Simulation summary

formula & symmetry & functional & calculated widest gap near the Fermi level [eV] & calculated gap between filled and empty levels [eV] \\
\hline
GeSi$_{11}$ & Cm & PBE0 & 1.899 & 1.899 \\
HZO (HfZrO$_4$) & Pc & mBJ & 5.000 & 5.000 \\